First-principles data

GeMg₂N₄Si in Pc; a calculation of effective masses (r²SCAN on HSE06's structure, without spin-orbit coupling); density-of-states mass of the electrons 0.31 mₑ; density-of-states mass of the holes 2.27 mₑ; mean hole mass 2.02 mₑ; electrons' least distance to the next band, among the states near their edge 1.80 eV; electron mass in the lightest direction 0.31 mₑ; electron mass in the heaviest direction 0.33 mₑ
YAg₃Te₃ (yttrium silver telluride) in R3̄; r²SCAN+rVV10, without spin-orbit coupling, at 300 K; density-of-states mass of the electrons 0.40 mₑ; density-of-states mass of the holes 0.89 mₑ
LiN₃ (lithium nitride) in C2/m; r²SCAN+rVV10, without spin-orbit coupling, at 300 K; density-of-states mass of the electrons 2.44 mₑ; density-of-states mass of the holes 3.63 mₑ
SrCu2GeS4 in P3121; a calculation of effective masses (r²SCAN on HSE06's structure, without spin-orbit coupling); density-of-states mass of the electrons 0.49 mₑ; density-of-states mass of the holes 1.46 mₑ; mean hole mass 1.16 mₑ; electrons' least distance to the next band, among the states near their edge 0.44 eV; electron mass in the lightest direction 0.44 mₑ; electron mass in the heaviest direction 0.44 mₑ
Cu₂Ga₂S₃Se in C2; r2SCAN; density-of-states mass of the electrons 0.16 mₑ; density-of-states mass of the holes 0.87 mₑ; electrons' least distance to the next band, among the states near their edge 1.14 eV; electron mass in the lightest direction 0.16 mₑ; electron mass in the heaviest direction 0.17 mₑ; distance from the electrons' edge to the other spin's 0.00 eV
AlGeO3 in P-31m; r²SCAN+rVV10, without spin-orbit coupling, at 300 K; density-of-states mass of the electrons 0.45 mₑ; density-of-states mass of the holes 1.01 mₑ
S₂TeZn₃ in Cc; a calculation of effective masses (r²SCAN on HSE06's structure, without spin-orbit coupling); density-of-states mass of the electrons 0.16 mₑ; density-of-states mass of the holes 1.04 mₑ; mean hole mass 0.66 mₑ; electrons' least distance to the next band, among the states near their edge 0.84 eV; electron mass in the lightest direction 0.16 mₑ; electron mass in the heaviest direction 0.17 mₑ
TbFeO3 in Pnma; r²SCAN+U+rVV10, without spin-orbit coupling, at 300 K; density-of-states mass of the electrons 3.12 mₑ; density-of-states mass of the holes 2.89 mₑ
Ga2TeS5 in P1; r²SCAN+rVV10, without spin-orbit coupling, at 300 K; density-of-states mass of the electrons 1.30 mₑ; density-of-states mass of the holes 3.26 mₑ
Ca₂HgZnS₄ (calcium mercury zinc sulfide) in I4̄2m; r2SCAN; density-of-states mass of the electrons 0.26 mₑ; density-of-states mass of the holes 4.27 mₑ; electrons' least distance to the next band, among the states near their edge 1.67 eV; electron mass in the lightest direction 0.24 mₑ; electron mass in the heaviest direction 0.35 mₑ; distance from the electrons' edge to the other spin's 0.00 eV
AlAsSZn in Pmn2₁; r²SCAN+rVV10, without spin-orbit coupling, at 300 K; density-of-states mass of the electrons 0.56 mₑ; density-of-states mass of the holes 1.14 mₑ
wurtz-kesterite Cu₂S₄SiZn; r2SCAN; density-of-states mass of the electrons 0.24 mₑ; density-of-states mass of the holes 2.01 mₑ; electrons' least distance to the next band, among the states near their edge 0.41 eV; electron mass in the lightest direction 0.23 mₑ; electron mass in the heaviest direction 0.28 mₑ; distance from the electrons' edge to the other spin's 0.00 eV